DFT results

At the DFT-r2SCAN level, the (11-2) surface of Ba2Pd3PtTl2In2 in Pm (remark: on the second side of (11−2), C next to Ba, Pd and Pt, O to Ba, In and Pd) shows a ΔE‡_diss from CO2(g) (r²SCAN) of 0.03 eV, a kinetic barrier to dissociation of surface-bound CO2 with the r2SCAN meta-GGA of 1.14 eV and an ETS(CO2 dissociation, r²SCAN) of 0.03 eV.